Calculated properties

Task: estimate the RPBE on rescaled rev-vdW-DF2 geometries result for a single substitutional Ga impurity in the surface plane of Ru(10$\bar{1}$1) (remark: the same calculation in rev-vdW-DF2 missed its lab check on pure metals).
Answer: E$_{subst}$ for Ga replacing Ru, with μ(Ga) = E(GaH$_3$, gas) − (3/2)E(H$_2$, gas) and μ(Ru) = E(solid Ru) per atom -2.67 eV and segregation energy E$_{seg}$ with respect to the same type of site at a depth of 4.4 Å (negative if this site is favoured) -1.47 eV

Q: What does r2SCAN+rVV10 with PBEsol's Born charges and ε∞ give for a (101)-oriented TiO$_2$/GeO$_2$ superlattice in the rutile structure (1 and 3 cation planes in turn, stress-free, space group P21/c, the ideal rutile cell's axes, single domain at 0 K and fixed strain) (remark: this method missed its lab check; undoped rutile TiO2 comes out much too soft)?
A: The cross-plane relative permittivity ε$_r$ between applied fields of ±1 MV/cm is 17.8, the P(1 MV/cm) − P(0) normal to the layers is 1.49 μC/cm2 and the energy storage density (ESD) for a cross-plane field of 1 MV/cm is 0.75 J/cm³.